Simulation summary

Task: estimate the r2SCAN+rVV10 result for (tert-butylimido)tris(dimethylamido)tantalum adsorbed on a full inhibitor layer of butanethiol (bound by BuSH → C4H9S* + ½ H2; 6.1 per nm²), less one molecule per cell, on bare (110) face of tungsten (1.48 nm² of surface per supercell) (remark: the reference layer relaxed to a lower form).
Answer: shortest distance from the molecule's H to an inhibitor's H 2.15 Å, height of the precursor's Ta above the undisturbed layer's top heavy atom 3.0 Å and net Bader charge of the adsorbed molecule 0.01 e

Task: estimate the r2SCAN+rVV10 result for tetrakis(dimethylamido)hafnium adsorbed on a full inhibitor layer of butanethiol (bound by BuSH → C4H9S* + H*; 3.6 per nm²) on clean CoSi₂(111) whose top three atomic planes are Si, Co and Si, in that order (1.10 nm² of surface per supercell).
Answer: shortest distance from the molecule's H to an inhibitor's H 2.18 Å, height of the precursor's Hf above the undisturbed layer's top heavy atom 1.3 Å and net Bader charge of the adsorbed molecule 0.02 e

Task: estimate the r2SCAN+rVV10 result for tetrakis(dimethylamido)hafnium adsorbed on a full inhibitor layer of butanethiol (bound by BuSH + OH* → C4H9S* + H2O; 5.5 per nm²), less one molecule per cell, on hydroxylated w-ZnO(0001) with 5.6 bridging OH nm⁻² (1.44 nm² of surface per supercell) (remark: the polar slab has an unscreened field).
Answer: shortest distance from the molecule's H to an inhibitor's H 2.16 Å, height of the precursor's Hf above the undisturbed layer's top heavy atom 2.6 Å and net Bader charge of the adsorbed molecule 0.03 e

Task: estimate the r2SCAN+rVV10 result for (cyclopentadienyl)tris(dimethylamido)hafnium adsorbed on a full inhibitor layer of 1-hexyne (bound by BuCCH + OH* → C6H9* + H2O; 5.0 per nm²), less one molecule per cell, on amorphous HfO2 with 6.7 OH per nm² (1.19 nm² cell) (remark: one patch of a glass that a learned potential made).
Answer: shortest distance from the molecule's H to an inhibitor's H 2.05 Å, height of the precursor's Hf above the undisturbed layer's top heavy atom 0.7 Å and net Bader charge of the adsorbed molecule 0.01 e

Q: What does r2SCAN+rVV10 give for bis(cyclopentadienyl)dimethylhafnium adsorbed on a full inhibitor layer of butanethiol (bound by BuSH → C4H9S* + ½ H2; 6.1 per nm²), less one molecule per cell, on bare (111) face of copper (1.48 nm² of surface per supercell)?
A: The shortest distance from the molecule's H to an inhibitor's H is 2.23 Å, the height of the precursor's Hf above the undisturbed layer's top heavy atom is 2.7 Å and the net Bader charge of the adsorbed molecule is 0.01 e.

Task: estimate the r2SCAN+rVV10 result for bis(ethylcyclopentadienyl)ruthenium adsorbed on a full inhibitor layer of octylphosphonic acid (bound by OctPO3H2 + OH* → PC8H18O3* + H2O; 4.1 per nm²) on amorphous SiO₂ with 4.1 OH per 100 Å² of surface (1.45 nm² of surface per supercell) (remark: one patch of a glass that a learned potential made; the slab has a lower form).
Answer: shortest distance from the molecule's H to an inhibitor's H 2.22 Å, height of the precursor's Ru above the undisturbed layer's top heavy atom 1.4 Å and net Bader charge of the adsorbed molecule 0.01 e

Task: estimate the r2SCAN+rVV10 result for bis(cyclopentadienyl)dimethylhafnium adsorbed on a full inhibitor layer of butanethiol (bound by BuSH → C4H9S* + ½ H2; 5.7 per nm²), less one molecule per cell, on bare (0001) face of ruthenium (1.57 nm² of surface per supercell).
Answer: shortest distance from the molecule's H to an inhibitor's H 2.14 Å, height of the precursor's Hf above the undisturbed layer's top heavy atom 2.5 Å and net Bader charge of the adsorbed molecule 0.00 e

Task: estimate the r2SCAN+rVV10 result for bis(ethylcyclopentadienyl)ruthenium adsorbed on a full inhibitor layer of aniline (bound by aniline + OH* → C6H6N* + H2O; 3.8 per nm²) on disordered RuO2 layer on Ru(0001), with 3.8 OH per nm² (a model of ruthenium's native oxide) (1.57 nm² cell) (remark: one patch of a glass that a learned potential made).
Answer: shortest distance from the molecule's H to an inhibitor's H 2.24 Å, height of the precursor's Ru above the undisturbed layer's top heavy atom 2.1 Å and net Bader charge of the adsorbed molecule 0.00 e